First-principles data

According to HSE, a Be dopant on an Al site in W-Al compound WAl12 [Im-3, No. 204] (with 4.17% beryllium) has an electronic DOS in a window of about ±0.4 eV centered on the Fermi energy of 0.301 states/eV per atom. According to r²SCAN-L, Cu substituting for Pt in Mg4Pt2PdAu [R-3m] (1 in 8) has an electronic DOS in a window of about ±0.4 eV centered on the Fermi energy of 0.330 states/eV per atom. At the GGA-PBEsol level, the Sc-Au-In compound Sc3AuIn2 [P4/mmm, No. 123] shows an electronic DOS in a window of about ±0.4 eV centered on the Fermi energy of 0.879 states/eV per atom. At the SOGGA level, Pb substituting for Ge in Hf3Ta2Ge3 [P63/mcm] (1 in 12) shows an electronic DOS in a window of about ±0.4 eV centered on the Fermi energy of 0.544 states/eV per atom. At the r²SCAN level, Y4CNO2 [I4/mmm, No. 139] shows an electronic DOS in a window of about ±0.4 eV centered on the Fermi energy of 0.192 states/eV per atom. According to HISS, a neutral Ru antisite on the Nb site (next to 4 Nb and 4 Ru) in Nb-Ru compound Nb3Ru [P4/mmm, No. 123] (calculated in a cell of 32 atoms) has an electronic DOS in a window of about ±0.4 eV centered on the Fermi energy of 0.476 states/eV per atom. At the r²SCAN+rVV10 level, a Ru dopant on a Si site in 1T-silicon ditelluride [P-3m1, No. 164] (1 in every 9 substituted) shows an electronic DOS in a window of about ±0.4 eV centered on the Fermi energy of 0.487 states/eV per atom. At the GGA-PBEsol level, a Ce dopant on a Ba site in BaMoO3 (barium molybdenum oxide) [R-3m, No. 166] (1 in every 7 substituted) shows an electronic DOS in a window of about ±0.4 eV centered on the Fermi energy of 0.788 states/eV per atom. At the GAM level, the Nb-Ru-Cu compound Nb3Ru4Cu [I4/mmm, No. 139] shows an electronic DOS in a window of about ±0.4 eV centered on the Fermi energy of 0.446 states/eV per atom. At the HSE level, an Ag dopant on a Cu site in Ca-Cu-Al compound Ca3Cu2Al7 [C2/m, No. 12] (1 in every 6 substituted) shows an electronic DOS in a window of about ±0.4 eV centered on the Fermi energy of 0.319 states/eV per atom. At the HSE03 level, a neutral Al-site vacancy in Sc-Ir-Al compound Sc2IrAl [Fm-3m, No. 225] (calculated in a cell of 32 atoms) shows an electronic DOS in a window of about ±0.4 eV centered on the Fermi energy of 0.362 states/eV per atom. At the DFT-LDA level, TiTaSi [P31m] (remark: doubtful: the average over energy may be far from the value at the Fermi level itself, and can even change the other way) shows an electronic DOS in a window of about ±0.4 eV centered on the Fermi energy of 0.790 states/eV per atom. According to HSE, a neutral C-site vacancy (next to 3 Hf and 3 Ti) in Hf2WTiC4 (hafnium tungsten titanium carbide) [R3m, No. 160] (calculated in a cell of 32 atoms) has an electronic DOS in a window of about ±0.4 eV centered on the Fermi energy of 0.203 states/eV per atom. According to r²SCAN+D3(BJ)-ATM, a Te dopant on a S site (site 6 of 7) in TiMo3S7Se [Pm, No. 6] (1 in every 28 substituted) has an electronic DOS in a window of about ±0.4 eV centered on the Fermi energy of 0.298 states/eV per atom. According to SG4, a neutral Se-site vacancy in AuGa2Se4 (gold gallium selenide) [P-42m, No. 111] (calculated in a cell of 28 atoms) has an electronic DOS in a window of about ±0.4 eV centered on the Fermi energy of 0.368 states/eV per atom. According to BEEF-vdW, neutral C at an interstitial site in Sr-Au-Ga compound SrAu2Ga2 [P4/nmm, No. 129] (calculated in a cell of 30 atoms) has an electronic DOS in a window of about ±0.4 eV centered on the Fermi energy of 0.403 states/eV per atom. At the DFT-LDA level, a neutral Sc antisite on the Mg site (next to 4 Mg and 4 Zn) in Mg-Sc-Zn compound Mg2ScZn [F-43m, No. 216] (calculated in a cell of 32 atoms) shows an electronic DOS in a window of about ±0.4 eV centered on the Fermi energy of 0.506 states/eV per atom. At the r²SCAN+rVV10 level, a Pd dopant on a Ni site (next to 4 Co and 8 Ni) in Co-Ni-Cu compound CoNi6Cu [P4/mmm, No. 123] (1 in every 24 substituted) shows an electronic DOS in a window of about ±0.4 eV centered on the Fermi energy of 0.981 states/eV per atom, a spin polarisation of the electronic states near the Fermi level of -70.28 %, a M_tot per cell of 23.32 μ_B and a highest spin moment of any atom of 2.062 μ_B. At the r²SCAN+rVV10 level, an Al dopant on a Ga site (4-fold site) in Sc-Ru-Co-Ga compound Sc3RuCoGa4 [P3, No. 143] (1 in every 12 substituted) shows an electronic DOS in a window of about ±0.4 eV centered on the Fermi energy of 0.513 states/eV per atom. At the HSE level, Sn substituting for Mg (next to 2 Ga, 8 Mg and 2 Zn) in Mg6ZnGa [Fmmm] (1 in 24) shows an electronic DOS in a window of about ±0.4 eV centered on the Fermi energy of 0.344 states/eV per atom. According to SG4, a Bi dopant on a Sn site in Sc3SnO (scandium tin oxide) [C2/m, No. 12] (1 in every 6 substituted) has an electronic DOS in a window of about ±0.4 eV centered on the Fermi energy of 0.849 states/eV per atom. At the optPBE-vdW level, a neutral Ag antisite on the Cu site in AgCuS6 (silver copper sulfide) [P-1, No. 2] (calculated in a cell of 32 atoms) shows an electronic DOS in a window of about ±0.4 eV centered on the Fermi energy of 0.297 states/eV per atom. At the vdW-DF3-opt2 level, Nb substituting for Ta (3-fold site) in Ta3InB2 [P63/mmc] (1 in 18) shows an electronic DOS in a window of about ±0.4 eV centered on the Fermi energy of 0.299 states/eV per atom. According to mBEEF, Au3In [Pmmn] has an electronic DOS in a window of about ±0.4 eV centered on the Fermi energy of 0.315 states/eV per atom. At the GGA-PBEsol level, a neutral La antisite on the Y site in LaYBC2 [I4mm, No. 107] (calculated in a cell of 25 atoms) shows an electronic DOS in a window of about ±0.4 eV centered on the Fermi energy of 0.282 states/eV per atom. According to HSE, Ti3Ag3S8 (titanium silver sulfide) [R-3m, No. 166] has an electronic DOS in a window of about ±0.4 eV centered on the Fermi energy of 0.243 states/eV per atom. According to HSE, the Pd-In-Ga compound Pd8InGa2 [Immm, No. 71] has an electronic DOS in a window of about ±0.4 eV centered on the Fermi energy of 0.256 states/eV per atom. According to HSE, neutral N at an interstitial site in Hf-Cr-Al compound HfCrAl4 [Pmma, No. 51] (calculated in a cell of 24 atoms) has an electronic DOS in a window of about ±0.4 eV centered on the Fermi energy of 0.310 states/eV per atom, a spin polarisation of the electronic states near the Fermi level of -30.70 %, a M_tot per cell of 7.45 μ_B and a highest spin moment of any atom of 2.497 μ_B. According to optB88-vdW, an In dopant on a Ti site (12-fold site) in Ti5Se4 (titanium selenide) [I4/m, No. 87] (1 in every 15 substituted) has an electronic DOS in a window of about ±0.4 eV centered on the Fermi energy of 0.724 states/eV per atom. At the GGA-PBEsol level, a neutral In-site vacancy (next to 6 Ag and 2 In) in Sr-Ag-In compound Sr3Ag8In3 [C2/m, No. 12] (calculated in a cell of 28 atoms) shows an electronic DOS in a window of about ±0.4 eV centered on the Fermi energy of 0.434 states/eV per atom. According to r²SCAN-L, MgNb17C9 (magnesium niobium carbide) [Cm, No. 8] has an electronic DOS in a window of about ±0.4 eV centered on the Fermi energy of 0.510 states/eV per atom. According to r²SCAN, a Cd dopant on an Au site (next to 3 In and 6 Lu) in Lu-Au-In compound LuAuIn [P31m, No. 157] (1 in every 9 substituted) has an electronic DOS in a window of about ±0.4 eV centered on the Fermi energy of 0.272 states/eV per atom.